The (1-11) surface of In28Ga3SbO48 (P-1) was studied in r2SCAN meta-GGA (remark: may be polar), where its surface energy σ equals 1.0 J/m^2. Within r2SCAN meta-GGA, the rhombohedral BiGaO3(12-32) surface (R3m, #160) is found to have a surface energy σ of 1.0 J/m^2. Within r2SCAN+rVV10, the monoclinic Tl2ZrS3(100) surface (P2_1/m, #11) is found to have a surface energy σ of 0.3 J/m^2. the cubic RuTe2(110) surface was studied in r2SCAN meta-GGA, where its surface energy σ equals 1.2 J/m^2. Within r2SCAN meta-GGA, the tetragonal CuBe2InS4(101) surface (I-42m, #121) is found to have a surface energy σ of 0.6 J/m^2. the monoclinic Ca3CuAg(102) surface (P2_1/m, #11) was studied in r2SCAN+rVV10, where its surface energy σ equals 0.7 J/m^2. the monoclinic NiSiO3(100) surface (C2/c, #15) was studied in r2SCAN+U, where its surface energy σ equals 1.3 J/m^2. Within r2SCAN meta-GGA, the rhombohedral GaAlO2(0001) surface (R-3m, #166) is found to have a surface energy σ of 0.8 J/m^2. Within r2SCAN meta-GGA, the orthorhombic RbVO3(120) surface (Pbcm, #57) is found to have a surface energy σ of 0.2 J/m^2. Within r2SCAN meta-GGA, the triclinic Sr7Cu16VSi8Se32(-111) surface (P1, #1) is found to have a surface energy σ of 0.3 J/m^2. the orthorhombic Mg2ZnSe2S(310) surface (Cmc2_1, #36) was studied in r2SCAN meta-GGA, where its surface energy σ equals 0.5 J/m^2. the orthorhombic Sc5Ge4(001) surface (Pnma, #62) was studied in r2SCAN+rVV10 (remark: perhaps lowered by a distortion), where its surface energy σ equals 1.5 J/m^2. Within r2SCAN meta-GGA, the (001) surface of Mg2PdGa3 (Cm) is found to have a surface energy σ of 0.8 J/m^2. the tetragonal MgMn5O8(001) surface (I-4m2, #119) was studied in r2SCAN meta-GGA (remark: may be polar), where its surface energy σ equals 1.1 J/m^2. Within r2SCAN meta-GGA, the antiperovskite Yb3PbO(110) surface is found to have a surface energy σ of 1.1 J/m^2. Within r2SCAN meta-GGA, the (110) surface of thortveitite-type Cd2As2O7 (C2/m) is found to have a surface energy σ of 0.6 J/m^2. Within r2SCAN meta-GGA, the tetragonal SnSiSe4(100) surface (I-4, #82) is found to have a surface energy σ of 0.4 J/m^2. the chalcopyrite CdSiAs2(110) surface was studied in r2SCAN+rVV10, where its surface energy σ equals 0.8 J/m^2. the rhombohedral Ce2Co15Ga2(10-10) surface (R-3m, #166) was studied in r2SCAN meta-GGA (remark: perhaps lowered by a distortion), where its surface energy σ equals 2.0 J/m^2. Within r2SCAN+rVV10, the monoclinic Sr3Al2As4(100) surface (C2/c, #15) is found to have a surface energy σ of 0.8 J/m^2. Within r2SCAN+rVV10, the tetragonal CdZnGe2P4(100) surface (I-4, #82) is found to have a surface energy σ of 0.9 J/m^2. The (010) surface of Pd16B3 (C2/c) was studied in RPBE, where its surface energy σ equals 1.2 J/m^2. Within r2SCAN+rVV10, the monoclinic Sr3Al2P4(100) surface (C2/c, #15) is found to have a surface energy σ of 0.8 J/m^2. the monoclinic HgN3(10-1) surface (P2_1/c, #14) was studied in r2SCAN+rVV10, where its surface energy σ equals 0.2 J/m^2.